First-principles data

We ran HSE06 hybrid DFT on a pair made of carbon incorporated on the oxygen sublattice and titanium incorporated on the hafnium sublattice in monoclinic HfO$_{2}$ (charge -1, spin 1/2, on the O site with 4 Hf at a mean 2.20 Å, about C1 symmetry, nucleus: Hf with 6 O at 2.03 to 2.26 Å and 1 C at 2.34 Å, 2.34 Å from the atom with the most spin) (remark: hardly checked against measurements for such a metal; this charge is never the stable one; the isotropic part lacks core polarization) and found that its hafnium-177 hyperfine interaction tensor eigenvalue closest to zero is 88.8 MHz, its principal component of A(¹⁷⁷Hf) with the second-largest magnitude is 90.5 MHz and its largest-magnitude principal value of the ¹⁷⁷Hf hyperfine tensor is 131 MHz.